Calculated properties

At the HSE06 hybrid DFT level, orthorhombic Cs2Se (Cmce) shows a calculated least direct gap of 1.96 eV.